An O atom (bonded to 1 In, 2 Ga and 1 Zn; 3.12 Å from the defect) at an O vacancy holding one H (charge +1; as H on metal; the missing O was bonded to 1 In and 3 Ga; nearest metals Ga at 2.0 Å, Ga at 2.3 Å, Ga at 2.4 Å, In at 2.5 Å and Ga at 3.7 Å) in am-InGaZnO4 was studied in DFT (r2SCAN) (remark: such values missed their lab check; a learned potential made the glass), where its quadrupole coupling C_Q of ¹⁷O equals 2.43 MHz and its field-gradient asymmetry η equals 0.28.